| compound | space group | case | theory | remark | result |
|---|---|---|---|---|---|
| tetragonal Co3Au2Al4 | I4/mmm, no. 139 | - | DFT (r2SCAN) | - | formation energy -0.44 eV per atom |
| monoclinic Ca3Cd7(OH)10Cl10 | P2/m, no. 10 | - | HSE06+D3 | - | formation energy -1.51 eV per atom |
| rhombohedral Mo3NiSi4 | R3, no. 146 | - | DFT (r2SCAN) | - | net magnetic moment 0.00 μB per atom |
| orthorhombic Gd2GaHf3N3 | Cmcm, no. 63 | (130) facet | DFT (r2SCAN) | - | work function 3.25 eV |
| monoclinic Ti7WCu8P12 | Pm, no. 6 | - | DFT (r2SCAN) | - | volume 14.7 Å³ per atom |
| triclinic RbV7O16 | P1, no. 1 | - | DFT (r2SCAN) | - | volume 14.2 Å³ per atom |
| KGa9Sn2O16 | R-3m | - | DFT (r2SCAN) | - | formation energy -1.98 eV per atom |
| monoclinic Sr5GdMg6O12 | P21/m, no. 11 | - | DFT (r2SCAN) | - | bulk modulus 110 GPa |
| K2SeCl4 | I4/mmm | S on Cl's site | r2SCAN+rVV10, against HSE06's band edges | - | defect's donor level, below the conduction-band bottom 3.13 eV |
| cubic SrPd3S4 | Pm-3n, no. 223 | - | DFT (r2SCAN) | - | shear modulus 40 GPa; Young's modulus 107 GPa |
| tetragonal CaZnAsF | P4/nmm, no. 129 | - | the study of doping limits (r2SCAN, against HSE06's band edges) | - | n-type doping limit below the conduction-band bottom 0.86 eV |
| chalcopyrite CuAlS2 | I-42d | Ni on Cu's site | the study of a defect in DD-RSH-CAM (with r2SCAN's lattice and size correction) | - | defect's donor level by DD-RSH-CAM, below the conduction-band bottom 1.79 eV |
| orthorhombic Pd2Hg2Al | Cmmm, no. 65 | (010) facet | the study of adsorption in HSE06+D4 (starting from r2SCAN's structures) | - | adsorption energy of O by HSE06+D4 2.31 eV |
| tetragonal ZnIn2SiP4 | I-42m, no. 121 | (211) facet | r2SCAN+rVV10 | - | surface energy 1.01 J/m² |
| orthorhombic GaO | Pbca, no. 61 | - | DFT (r2SCAN) | no self-trapped carrier was found | hole self-trapping energy 0.00 eV |
| monoclinic Li2WO4·H2O | Cc, no. 9 | - | DFT (r2SCAN) | - | shear modulus 15 GPa; Young's modulus 40 GPa |
| hexagonal NiFe2AsTe2 | P63/mmc, no. 194 | - | DFT (r2SCAN) | - | formation energy -0.01 eV per atom |
| tetragonal CsPd2AlGe | I4/mmm, no. 139 | - | r2SCAN+rVV10 | - | elongation of the equilibrium shape 1; flatness of the equilibrium shape 6.03; share of the equilibrium shape on its main form of face 74 %; mean surface energy of the equilibrium shape 0.28 J/m²; formation energy of a 5 nm particle -0.463 eV per atom; sphericity of the equilibrium shape 0.57 |
| orthorhombic Mg3B2N4 | Ccce, no. 68 | (111) facet | DFT (r2SCAN) | - | ionization potential 5.09 eV |
| Ba3AgCdS3F3 | C222 | - | DFT (r2SCAN) | - | density 5.24 g/cm³; energy above competing phases 14 meV/atom; cohesive energy 4.51 eV/atom |
| trigonal AgSbTeO6 | P-31c, no. 163 | - | DFT (r2SCAN) | - | density 6.06 g/cm³; energy above competing phases -23 meV/atom; cohesive energy 3.82 eV/atom |
| monoclinic ErBO3 | C2/c, no. 15 | point defect H(i) | r2SCAN, against HSE06's band edges | 4f levels left out | defect's donor level, below the conduction-band bottom 3.33 eV; defect's acceptor level, above the valence-band top 4.11 eV; defect's deepest level, from the nearer band edge 3.33 eV; formation energy of interstitial H⁺ at the valence-band top, from H2 gas -1.80 eV |
| tetragonal ScZrAsP | P4/nmm, no. 129 | (001) facet, slab: large | RPBE | - | adsorption energy of H by RPBE 0.94 eV; adsorption energy of CO by RPBE -0.45 eV; adsorption energy of H less that of CO by RPBE 1.38 eV |
| triclinic CuTcAsO7 | P-1, no. 2 | - | r2SCAN+U+rVV10 | - | bulk modulus 58 GPa |